Simulation summary

compound, case, functional, electron affinity (EA) [eV]
KCNS, "film with its surfaces parallel to the (010) planes, about 13 Å thick", rVV10, 2.01